DFT results

compound  symmetry  method  misfit strain for the best symmetry-preserving match to GaN(0001) [%]  MCIA on GaN(0001) (mismatch ≤ 2%) [Å²]  misfit strain for the best simple symmetry-preserving match to GaN(0001) [%]  in-plane strain for the best simple epitaxial match to (0001)-oriented GaN [%]
ZnCr<sub>5</sub>S<sub>6</sub>  P-31m, #162  r2SCAN meta-GGA  3.7  238  3.7  3.7